According to GGA-PBEsol, the Zn solute atom at the (110) surface of Mo [Im-3m, #229] (surface: vicinal (5 4 -1), unreconstructed, step direction: [1-11], terrace width: 11.5 Å, line density: 1 Zn per 8.1 Å of step, site: step edge, substituting Mo) has a height relative to the unrelaxed step edge of -0.07 Å, a Δx from the unrelaxed step edge (+x towards the lower terrace) of -0.07 Å and a closest Zn-Mo contact of 2.66 Å. According to GGA-PBEsol, the Mg solute atom at the (111) surface of Cu [Fm-3m, #225] (Mg substituting for a surface-layer Cu atom at the foot of the close-packed B-type step (triangular microfacet) on unreconstructed vicinal (332), terrace width 11.7 Å, one Mg per 7.6 Å of step) has a height relative to the unrelaxed step edge of -1.91 Å, a Δx from the unrelaxed step edge (+x towards the lower terrace) of 0.86 Å and a closest Mg-Cu contact of 2.54 Å.